[r²SCAN molecular dynamics] monolayer of MoS2, then modified (S replaced by 2 O: 8.6 per nm²), recoil ejection of MoO from the surface, single trajectory, E_recoil = 11.96 eV, MoO with its bridging ligands kicked collectively along the outward normal, 3 Mo–S + 3 Mo–O + 1 O–Mo bonds to the surface, Mo depth 3.35 Å below the top atom, cell area 1.40 nm², 0 K: polar emission angle of MoO2 on clearing the surface = 24 degrees, tangential translational energy of the MoO2 fragment as it breaks free of the surface = 0.11 eV, kinetic energy of MoO2 in its center-of-mass frame as it clears the surface = 0.46 eV, total kinetic energy of the slab atoms at the moment the MoO2 comes clear = 1.87 eV, largest displacement of any substrate atom when the MoO2 fragment breaks free of the surface = 1.69 Å
[HSE06 on r²SCAN geometries] interstitial Ag solute atom in hydrogen-containing amorphous silicon nitride (SiN:H, 20% H), charge state 0, averaged over cells (remark: not checked against measurements; the glass is a bond-switching model; charge or spin leaves the guest in some cells; the glass settles at the lowest site, which raises the barrier): energy barrier to migrate 10 Å from the most stable site = 1.79 eV
[optB88-vdW//rev-vdW-DF2] the reaction Al(C2H5)* + H* → Al* + C2H6* on Al-terminated NiAl(100) (remark: the same calculation in rev-vdW-DF2 missed its lab check): E_TS − E_IS, with the reactants adsorbed separately as the initial state = 1.89 eV
[hybrid DFT (HSE06)] an As vacancy near the interface of pseudomorphic In0.5Ga0.5P on GaAs(001), 7.7 Å into the GaAs from interface 1, at a site bonded to 4 Ga (remark: one site in one model; a metastable level; the defect moves or rebonds away from this site; not converged with the cell's size; this method missed its lab check; includes rebonding): E_T,vert(-1→-2) − E_V(GaAs) = 1.62 eV, reorganization energy in the final charge state, q = -1 → -2 = 0.44 eV, E_T,vert(-2→-1) − E_V(GaAs) = 0.39 eV, reorganization energy in the final charge state, q = -2 → -1 = 0.79 eV, total mass-weighted displacement, -1/-2 = 19.1 amu^½ Å
[r²SCAN+rVV10] AbC AbC-stacked PtSSe/PtS2 heterobilayer with PtSSe on top, ordered S-Pt-Se from the bottom, stacking sequence read from the bottom up, capital letters denote anions, lattice-matched by strain (remark: not checked against measurements): VBM energy at 0.23 of the way from Γ to K, with the vacuum level above the slab set to zero = -5.206 eV, layer 1 contribution to the VBM (layers counted from the bottom) = 44 %, layer 2 contribution to the VBM (layers counted from the bottom) = 56 %, E_CBM at wave vector 0.83 × ΓK w.r.t. the vacuum above the top surface = -4.256 eV, wavefunction weight on layer 1 from the bottom at the conduction band edge E_c = 28 %, wavefunction weight on layer 2 from the bottom at the conduction band edge E_c = 72 %
[LAK + defect scattering theory] platinum silicide (space group Pnma, No. 62), interstitial oxygen (O_i) (remark: not checked against measurements; the crystal distorts easily, so it may depend on the cell; may depend on the cell's size; another form has nearly the same energy): isotropic average of the dilute-limit defect resistivity per at.% = 40.9 μΩ cm per at.%
[G0W0@ωB97X-D3(BJ)//ωB97X-D3(BJ)] gaseous CrOF2, name: difluorooxochromium (remark: not checked against measurements): binding energy of occupied level 1, counted from the highest, with levels of like energy grouped = 11.8 eV, binding energy of occupied level 2, counted from the highest, with levels of like energy grouped = 11.9 eV, binding energy of occupied level 3, counted from the highest, with levels of like energy grouped = 13.9 eV, binding energy of occupied level 4, counted from the highest, with levels of like energy grouped = 14.2 eV, binding energy of occupied level 5, counted from the highest, with levels of like energy grouped = 14.7 eV, binding energy of occupied level 6, counted from the highest, with levels of like energy grouped = 14.8 eV
[rev-vdW-DF2] bare TiO2(110) in the rutile structure, ordered monolayer of the alcohol C10H5F17O (R-OH → RO* + H*, R = 1H,1H,2H,2H-perfluorodecyl, H* on a surface anion), 2-molecule cell, 3.49 molecules/nm² (remark: this kind of calculation missed its lab check; sensitive to the slab's thickness; protons moved, so the layer isn't quite the equation's product): monolayer thickness d between the uppermost atoms of the uncoated substrate and of the molecules, neglecting H = 12.9 Å
[DD-PBE0 on HSE06 geometries] monoclinic hafnia (space group P21/c, No. 14), osmium-for-hafnium substitution (Os_Hf), charge -3, spin 1/2, about C1 symmetry, nucleus: O with 3 Hf at 2.05 to 2.14 Å, 3.21 Å from the atom with the most spin (remark: this charge is never the stable one): ¹⁷O A_iso = -1.84 MHz, ¹⁷O anisotropic HFCC A_aniso (A∥ = A_iso + 2A_aniso) = -0.96 MHz, ¹⁷O NQCC = 0.96 MHz, N↑ − N↓ in the atom's Voronoi cell = 0.005 electrons
[r²SCAN on HSE06 geometries] monoclinic zirconium dioxide, nitrogen-for-oxygen substitution next to a fluorine-for-oxygen substitution (N_O–F_O), charge +1, spin 1/2, on the O site with 3 Zr at a mean 2.09 Å and the O site with 3 Zr at a mean 2.09 Å, about C1 symmetry, nucleus: N with 3 Zr at 2.13 to 2.20 Å, part of the defect and with the most spin (remark: this charge is never the stable one): ¹⁴N NQCC = 6.27 MHz, N↑ − N↓ in the atom's Voronoi cell = 0.834 electrons
[transition-state theory on RPBE//r²SCAN+rVV10] bare Pt(111) surface, reaction C5H5* + H* → CpH (ligand's removal by adsorbed hydrogen; following CpH → C5H5* + H*), in-plane supercell area 1.07 nm² (remark: not checked against measurements; its electronic state is in doubt): log k (base 10, s⁻¹), 100 °C = 2.9, log k (base 10, s⁻¹), 200 °C = 5.0, log k (base 10, s⁻¹), 300 °C = 6.4, log k (base 10, s⁻¹), 400 °C = 7.4
[r²SCAN+rVV10] short-circuited Ir(111)/Hf0.5Zr0.5O2(111)/Ir(111) capacitor with the film in the ferroelectric Pca2_1 phase, 6 cation planes thick, ordered alloy, fcc Ir strained to fit the film, abrupt single-domain model, polarization counted from cubic fluorite, with 1/2 F added for each outermost cation at its top interface, polarized toward the top interface (remark: not checked against measurements): change in conduction band offset at the top electrode relative to the stoichiometric interface = 0.20 eV
[hybrid DFT (HSE06)] sapphire (aluminum oxide), yttrium-for-aluminum substitution next to a carbon-for-oxygen substitution (Y_Al–C_O), charge +1, spin 1/2, about C1 symmetry, nucleus: O with 3 Al at 1.83 to 2.12 Å and 1 Y at 2.22 Å, 2.57 Å from the atom with the most spin (remark: a lower, rearranged state exists): ¹⁷O A-tensor eigenvalue of smallest magnitude = -8.89 MHz, intermediate-magnitude principal value of the ¹⁷O hyperfine tensor = -9.03 MHz, principal component of A(¹⁷O) with the largest absolute value = -30.3 MHz, core correction A_1c to the ¹⁷O Fermi-contact hyperfine coupling = 5.33 MHz
[PBEsol on r²SCAN geometries] rhodium aluminide (space group Pm-3m, No. 221), vacancy-mediated migration of tantalum, at an Al lattice site with a paired Al vacancy, rich limits bounded by the pure elements or by spontaneously forming vacancies, no competing compounds included (remark: the same calculation in r2SCAN missed its lab check; may not be converged with the cell's size; diffusion in real samples may be far faster): diffusion activation energy at the equilibrium vacancy concentration under Rh-rich conditions = 3.20 eV, diffusion activation energy at the equilibrium vacancy concentration under Al-rich conditions = 5.14 eV
[DFT (r2SCAN)] two-Si-coordinated N dangling bond with extra H near the interface of Si3N4 and the polar faces of Al0.25Ga0.75N, depth 1.8 Å in a-Si3N4 from interface 2 with the N face (000-1) of Al0.25Ga0.75N (remark: one site in one model; this method missed its lab check): r(N-H) at charge 0 = 1.027 Å, harmonic-approximation N-H stretch wavenumber ν̃ at q = 0 = 3340 1/cm, anharmonic N-H stretch wavenumber, charge state 0 = 3178 1/cm, harmonic N–²H stretching frequency, charge state 0 = 2441 1/cm, anharmonic fundamental N–²H stretch wavenumber, charge state 0 = 2354 1/cm
[hybrid DFT (HSE06)] cubic diamond (carbon), substitutional scandium (Sc_C), charge 0, spin 1/2, about Cs symmetry, nucleus: C with 4 C at 1.49 to 1.58 Å and 1 Sc at 2.45 Å, 1.49 Å from the atom with the most spin, mean of 4 alike: A_iso(¹³C) = -12.8 MHz, axial component b of the carbon-13 hyperfine tensor (A∥ = a + 2b) = 1.37 MHz, N↑ − N↓ in the atom's Voronoi cell = 0.001 electrons, atomic s spin population ρ_s (PAW sphere) = -0.002 electrons, net p-electron spin within the atom's projector augmented-wave sphere = -0.005 electrons
[HSE06 on r²SCAN+rVV10 geometries] polar orthorhombic (Pca21) HfO2 with Y on 9.38% of the cation sites and V on 9.38% of the cation sites, stress-free, one quasi-random Hf26Y3V3O64 cell, uniform polarization reversal with the polar and spacer layers swapping roles (remark: another path to the same state is lower): calculated electronic band gap (at the transition state) = 3.6 eV
[r²SCAN with half a core hole] amorphous mixed oxide of indium, gallium and zinc in the atomic proportions 1:3:2, O atom (neighbours Ga at 1.83 Å (which has 4 O), Ga at 1.88 Å (4 O), Zn at 2.02 Å (4 O)), quenched, defect-free, sample ID 5, 1 eV broadening applied, energy calibrant: measured ZnO peak (remark: such values missed their lab check; a learned potential made the glass): oxygen K-edge photoabsorption onset (defined by σ reaching 0.25 Mb) = 532.70 eV, absorption-weighted mean photon energy ⟨E⟩ at the O K edge from 528 to 548 eV = 539.15 eV, E_peak (O K-edge XAS, peak 1 of 2) = 537.7 eV, energy of the 2nd of 2 maxima in the oxygen K-edge X-ray absorption spectrum = 543.4 eV
[HISS] substitutional hydrogen on an oxygen site, H_O, in amorphous indium silicon zinc oxide (In:Si:Zn = 3:1:2), averaged over sites (remark: a learned potential made the glass; not checked against measurements; leaves out levels buried in the valence band, so may be too shallow; some of its traps are shallow in r2SCAN, and may ionise in a larger cell): filled Kohn-Sham defect level relative to the conduction band minimum, charge -1 = -1.36 eV
[ωB97X-D3(BJ)] first-order saddle point on the gas-phase protolysis pathway from MoOCl3 + N2H4 to MoO(NH2NH)Cl2 + HCl, doublet-state reaction: modulus of the imaginary frequency ω‡ = 227 1/cm, Cl···H separation in the additional bonding contact between the reactants = 2.14 Å, MBO(Cl–H) for the additional bond between reactants 1 and 2 = 0.18, Σq_Hirshfeld (atoms of reactant 1) = -0.36 e, N_α − N_β on the first reactant fragment = 0.97
[PW6B95-D3(BJ)//ωB97X-D3(BJ)] product-side complex on the gas-phase ligand-exchange pathway from Ta(CH3)4Cl + Al(CH3)3 to Ta(CH3)5 + Al(CH3)2Cl, singlet spin state (remark: not checked against measurements): ΔH_298 with respect to the isolated reactants = -49.3 kJ mol⁻¹
[LAK on r²SCAN geometries] amorphous indium-gallium oxide (2:1 In:Ga), O atom (bonded to 1 In and 3 Ga; to 3 Ga without the defect; 2.60 Å from the defect) at interstitial H (charge -1; as H on metal; nearest metals In at 1.9 Å, In at 1.9 Å, Ga at 2.3 Å, In at 3.2 Å and Ga at 3.3 Å) (remark: such values missed their lab check; a learned potential made the glass; usually not the lowest form at this charge): oxygen-17 quadrupolar coupling C_Q = 3.29 MHz
[ωB97M-V/SMD//B3LYP-D4] the aqueous cleavage of the Mo-O bond of MoO2(OH)-OMoO2OH (a cluster model of MoO3) by acetic acid, 3 further explicit waters, etchant at 1 mol/L, a path on which the metal first binds the new group (remark: this method missed its lab check; the change with temperature is unreliable; the metal has fewer neighbors than in many solids, so may react far more easily than its film; the metal may hold too few waters; ωB97M-V's barriers on metals are below measured ones; forms with a further bridge, which can be much lower, were left out): ΔG‡(80 °C, largest rise from reactants or any earlier minimum) = 44.1 kJ mol⁻¹, lg(k/s⁻¹) per bond from Eyring theory at 80 °C and c(etchant) = 1 mol/L = 6.4
[HSE06 on r²SCAN geometries] amorphous indium-zinc oxide (2:1 In:Zn), O atom (bonded to 4 In at 2.12 to 2.40 Å), sample 4, generated by quenching, no defect introduced (remark: such values missed their lab check; a learned potential made the glass; the sign means little, as η is near 1): oxygen-17 quadrupolar coupling C_Q = 2.44 MHz
[r²SCAN on r²SCAN+rVV10 geometries] 2H-MoS2 (space group P63/mmc) with Sb replacing 2.08% of the S atoms (7.7×10²⁰ cm⁻³), bulk layered compound, periodic impurities in the neutral charge state, lattice vectors from r2SCAN+rVV10 before doping, SOC off (remark: the same calculation in HSE06 missed its lab check): calculated host band gap change from the same number of free holes alone (jellium countercharge, no dopant atoms) = 0.009 eV, m*_h,opt of the undoped host at matched carrier density with jellium compensation = 0.861 mₑ, unscreened plasma energy E_p of the host crystal with the same hole density compensated by jellium instead of dopant ions = 1.11 eV
[HISS] interstitial H near the interface of Al2SiO5 on GaN(0001), 5.1 Å into the GaN from interface 2, the N face, (000-1), of GaN against Al2SiO5, bonded to 1 N at charge +1, bonded to 3 Ga at charge -1 (remark: one site in one model; the same calculation in HSE06 missed its lab check): thermodynamic charge-state transition energy (+1/-1) from the valence band top of GaN = 3.75 eV
[DFT (r2SCAN)] Zn2SnO4 (P4122) doped to 1.5×10²¹ cm⁻³ with Ti on the Zn sublattice (6.25% of sites), r2SCAN cell dimensions of the dopant-free crystal, periodic neutral dopants on 6-coordinate sites with O ligands, local point group 2, spin-orbit effects excluded (remark: not checked against measurements): magnetic moment per dopant atom = 1 Bohr magnetons, Ti local moment = 0.86 Bohr magnetons, local magnetic moment on the neighbors of Ti = -0.03 Bohr magnetons
[DD-RSH-CAM] Zn4SeS3 (space group P-43m, No. 215), erbium-for-zinc substitution (Er_Zn), alloy with an ordered atomic arrangement (remark: a further charge may be stable; this method missed its lab check): lowest thermodynamically stable charge state = -1 e
[PBEsol ΔSCF on r²SCAN+rVV10 geometries] pristine Rh(111), Cl atom (bonded to W; one of 2 alike) of intact adsorbed WCl6, coverage 1.01 × 10¹⁴ cm⁻² (remark: its lab check passed, but had no case like this; at best metastable, as a reacted form is lower; a charge-transfer final state, so the main line may lie higher): BE(Cl 2p3/2) relative to the Fermi edge with single-line experimental calibration = 197.59 eV
[HSE06 ΔSCF] Si3N4/GaN stack with interfaces on the polar GaN faces, N atom (bonded to 3 Si at 1.70 to 1.78 Å; 1.8 Å from the defect's centre; 3.7 Å into the amorphous Si3N4 from the interface at the N face (000-1) of GaN) at a Si dangling bond (backed by three N) (charge 0; spin moment 1 μB; 5.1 Å into the amorphous Si3N4 from the interface at the N face (000-1) of GaN) in a stack (remark: atoms' shifts narrowly missed their lab check; one small model of the interface; the mean of any spin-split line; includes this model's interface dipole): N 1s XPS chemical shift relative to the average binding energy inside defect-free GaN = -0.05 eV
[r²SCAN+rVV10] pristine (0001) facet of β-phase Si3N4, C atom (bonded to O and Mo; C-O 1.15 Å, C-Mo 1.98 Å; one of 3 alike) of intact adsorbed Mo(CO)6, coverage 0.67 × 10¹⁴ cm⁻² (remark: the surface is metastable, as it has a lower form; at best metastable, as a reacted form is lower): height relative to the topmost heavy atom of the surface before adsorption = 2.3 Å
[PBEsol on r²SCAN geometries] iridium monosilicide (space group Pnma, No. 62), V_Ir migration, self-diffusion, lattice parameters ordered b < a < c (remark: not checked against measurements; an upper bound; activation energies built on it missed their lab check): migration energy for three-dimensional diffusion = 3.01 eV